DFT-r2SCAN run on GdMoC2 in Pnma finished: theoretical density = 8.68 g/cc, signed distance to the hull of all other phases (positive above) = 31 meV/atom, E_coh = 6.52 eV/atom, N(E_F) = 0.32 per eV per atom
r²SCAN+U run on W12In11BO48 in Cmm2 (remark: the magnetic order is undecided) finished: largest atomic magnetic moment = 0.45 μB, spontaneous magnetization = 0.08 T, FM stabilisation energy against the most favourable competing order = 0.0 meV per magnetic atom